Rb₂PbHfSe₄ (#2), ordered, space group P2/m | GW (G₀W₀@r2SCAN) | calculated band gap Eg: 1.6 eV